| Formula | Symmetry | System | Method | Remark | Mean outward relaxation of the nearest neighbours around the defect [Å] | Greatest distance moved by any host atom [Å] |
|---|---|---|---|---|---|---|
| Si3CGe2 | P3m1 | neutral carbon monovacancy, calculated in a cell of 24 atoms | DFT-PBEsol | - | -1.291 | 1.291 |
| In2SeS | P-3m1 | neutral sulfur monovacancy, calculated in a cell of 32 atoms | PBE+D3(BJ) | - | -0.252 | 0.252 |
| Al2PAs | R3m | neutral phosphorus monovacancy (site 2 of 2), calculated in a cell of 32 atoms | DFT-PBE | - | -0.125 | 0.350 |
| zinc-blende ZnS | F-43m | neutral S-on-Zn antisite, 32-atom cell | DFT-PBEsol | - | 0.122 | 0.159 |
| AlGaP2 | P3m1 | neutral gallium monovacancy (site 2 of 2), calculated in a cell of 32 atoms | DFT-PBE | - | -0.029 | 0.048 |
| HfPtSi | Pnma | neutral platinum monovacancy, calculated in a cell of 24 atoms | DFT-PBEsol | - | -0.044 | 0.136 |
| MnZnTe2 | R3m | neutral tellurium monovacancy (next to 3 Mn and 1 Zn), calculated in a cell of 28 atoms | DFT-PBEsol | not the ground state | -0.594 | 1.039 |
| SiGe | I-4m2 | neutral germanium monovacancy (next to 4 Ge), calculated in a cell of 30 atoms | DFT-r2SCAN | - | -0.331 | 0.406 |